{"compound": "As1 Bi1 In3 P1", "space_group": "Pm", "method": "LDA", "remark": "doubtful: it includes the strain energy of another functional's geometry", "formation energy [eV/atom]": -0.04}
{"compound": "Hf1 Se4 V1", "system": "free-standing 2D crystal, ε_biax = +1% in plane", "method": "LDA", "density of states within about 0.2 eV of the Fermi level [states/eV per atom]": 0.544, "spin polarisation near the Fermi level [%]": 66.33, "largest spin moment on one atom [μB]": 0.988}
{"compound": "BaSrZr2O6", "space_group": "P4/mmm", "method": "WC", "volume [Å³/atom]": 14.4}
{"compound": "Bi1 Sb3 Se4 Te2", "space_group": "Pm", "system": "+3% equibiaxial strain in (001)", "method": "MACE-MPA-0+D3(BJ) (machine-learned potential)", "energy relative to the unstrained cell [meV/atom]": 9.376, "mean in-plane stress, positive in tension [GPa]": 1.736}
{"compound": "MgY4ScIr2", "space_group": "R-3m", "method": "optB88-vdW", "density of states within about 0.2 eV of the Fermi level [states/eV per atom]": 0.825}
{"compound": "Ge1 Hf1 Si3 Ti3", "space_group": "Pm", "system": "+2.4% equibiaxial strain in (010)", "method": "PET-OMAD-S (machine-learned potential)", "energy relative to the unstrained cell [meV/atom]": 12.58, "mean in-plane stress, positive in tension [GPa]": 5.231}
{"compound": "Ag1 F1 S1 Sr1", "space_group": "P4/nmm", "system": "uniaxial strain ε = -1.2% along [001]", "method": "HSE06@PBE", "calculated smallest direct gap [eV]": 2.396}
{"compound": "Br1 N1 Re1", "space_group": "P-6m2", "method": "PBE", "density of states within about 0.2 eV of the Fermi level [states/eV per atom]": 0.645}